Calculated properties

Calculations on an intermediate species in the vapor-phase ligand exchange of IrCl3 with SiH2Cl2 producing IrHCl2 and SiHCl3 (triplet, whose only reacting bonds are the old Ir-Cl and the new Ir-H) with ωB97X-D3(BJ) yield a S − S(separated reactants) at 298 K and 1 bar of -167.3 J/(mol K), a d(Ir–Si) of the additional bond between the reactants of 2.40 Å, a Mayer bond index of the additional Ir–Si bond joining the two reactants of 0.72, a net Hirshfeld charge on the first reactant moiety of -0.06 e and an α minus β electron population on the first reactant's atoms of 2.02.
Calculations on arsenic vacancy near the HfO2/GaAs(110) interface (interface 1, upper (110) surface of GaAs adjoining HfO2: site 3.1 Å within GaAs, bonded to 4 Ga) with r²SCAN (remark: one site in one model; a metastable level in HSE06; the defect moves or rebonds away from this site; the same calculation in HSE06 missed its lab check) yield an E(+1/0) − E_V, with E_V of GaAs of 0.52 eV and an E(0/-1) − E_V, with E_V of GaAs of 0.18 eV.